First-principles data

| formula | symmetry | functional | closest Mo–Se contact distance [Å] | closest In–Se contact distance [Å] |
|---|---|---|---|---|
| In₂Mo₁₅Se₁₉ | R-3c | DFT (r2SCAN) | 2.54 | 3.24 |